DFT results

RPBE//r2SCAN+rVV10 predicts that the reaction H2 → H* + H* (dissociative adsorption) on bare TiN(100) (1.16 nm² cell) (remark: not checked against measurements) has a ΔE$_{rxn}$ from the separated reactants to the product of 0.96 eV and a best-site reaction energy, separated reactants to product (best of the sites found) of 0.80 eV.

r2SCAN+rVV10 gives Hf(NMe2)4 adsorbed on Si0.5Ge0.5(100)-(2×1), with one H on each dimer atom (intact molecule, surface coverage 0.82 nm^-2) (remark: not checked against measurements; one random arrangement of the alloy) an energy of adsorption, negative when adsorption is favorable of -0.69 eV.

HSE06-D3(BJ)//r2SCAN+rVV10 predicts that the reaction Mo(C6H6)2 → Mo(C6H6)* + C6H6 at a full inhibitor layer of acetic acid (bound by AcOH + NH2* → C2H3O2* + NH3; 4.3 per nm²) on amorphous Si$_3$N$_4$ with 4.3×10¹⁴ cm⁻² NH$_2$ and 4.3×10¹⁴ cm⁻² NH (A = 1.16 nm² per cell) (remark: not checked against measurements; a structure isn't fully relaxed; from a constrained structure, not a true saddle; its edge-sharing tetrahedra may be unusually reactive; one patch of a glass that a learned potential made; the slab has a lower form; the true top may be higher) has an apparent activation energy relative to the separated reactants of 0.54 eV and an E$_{TS}$(inhibited) − E$_{TS}$(uninhibited), each at its best site of -0.54 eV.

r2SCAN+rVV10 predicts that a surface Si atom (bonded to 4 Ni and Si, and to Zn of the adsorbate; 0.1 Å above the adsorbate-free surface's top heavy atom; one of 2 alike) beside intact adsorbed ZnMe2 on clean NiSi(010) (Pnma setting, b the shortest axis) (surface concentration Γ = 0.89 nm⁻²) (remark: the thin slab distorts; the surface is metastable, as it has a lower form; at best metastable, as a reacted form is lower) has a length of the shortest silicon–nickel bond of 2.24 Å, a longest Si–Ni bond length of 2.41 Å, a d(Si–Si) of 2.49 Å and a substrate–adsorbate bond distance d(Si–Zn) of 2.56 Å.